According to DFT-PBE, Ca2HfGeO6 (P21/c) has a computed direct band gap of 4.31 eV.
At the r²SCAN+U+rVV10 level, Na2CoCl4 (Pnma) (remark: the magnetic order is undecided) shows a largest atom-resolved magnetic moment of 2.59 μ_B, a magnetisation μ0M of 0.00 T and an energy of the lowest non-ferromagnetic order relative to the ferromagnetic state of 0.0 meV per magnetic atom.